{"compound": "interstitial-type H defect near the boundary of non-crystalline Al₂O₃ on non-crystalline In₃GaZn₂O₈", "system": "0.2 Å inside a-Al₂O₃ from interface 2, coordinated by 1 O (q = +1) or 1 Ga (q = -1)", "method": "DFT-HSE06", "remark": "one site in one model; a metastable level; the H stays a proton, with its electrons on the stack's own atoms; this method missed its lab check; includes rebonding", "optical (vertical) transition level ε_opt(-1→0) with respect to the valence band maximum of amorphous In₃GaZn₂O₈ [eV]": 0.05, "structural relaxation energy after vertical charging, q = -1 to q = 0 [eV]": 2.22, "mass-weighted displacement ΔQ between charge states 0 and -1 [amu^½ Å]": 4.2}
{"compound": "Zn replacing Hf near the interface of an amorphous HfO₂ layer on amorphous In₃GaZn₂O₈", "system": "interface 2, depth 5.8 Å into a-HfO₂, 6 oxygen neighbors", "method": "DFT-HSE06", "remark": "one site in one model; a metastable level; this method missed its lab check; includes rebonding", "optical (vertical) transition level ε_opt(-1→-2) with respect to the valence band maximum of amorphous In₃GaZn₂O₈ [eV]": 2.62, "structural relaxation energy after vertical charging, q = -1 to q = -2 [eV]": 1.45, "mass-weighted displacement ΔQ between charge states -1 and -2 [amu^½ Å]": 7.0}